Ti2IrGa [Cmmm]
functional: DFT (r2SCAN)
interband ε2 (0.5 eV): 70
interband ε2 (0.75 eV): 37
interband ε2 (1 eV): 28
interband ε2 (1.25 eV): 25
interband ε2 (1.5 eV): 23
interband ε2 (2 eV): 22

Hf3Ga [Cmcm]
functional: DFT (r2SCAN)
interband ε2 (0.5 eV): 40
interband ε2 (0.75 eV): 30
interband ε2 (1 eV): 25
interband ε2 (1.25 eV): 27
interband ε2 (1.5 eV): 21
interband ε2 (2 eV): 22

YAu3 [Fm-3m]
functional: DFT (r2SCAN)
interband ε2 (3 eV): 2.7
interband ε2 (5 eV): 6.5

PtPdLa [Cmcm]
functional: DFT (r2SCAN)
interband ε2 (3 eV): 14
interband ε2 (5 eV): 8.9

NiDyGe2 [Immm]
functional: DFT (r2SCAN)
interband ε2 (3 eV): 16
interband ε2 (5 eV): 12

NiTi3O [Cmcm]
functional: DFT (r2SCAN)
interband ε2 (3 eV): 16
interband ε2 (5 eV): 8.7

Ni6Ca3SiB2 [R-3m]
functional: DFT (r2SCAN)
interband ε2 (3 eV): 7.7
interband ε2 (5 eV): 6.6

Sn2Au3Ag [Cmcm]
functional: DFT (r2SCAN)
interband ε2 (3 eV): 8.3
interband ε2 (5 eV): 4.1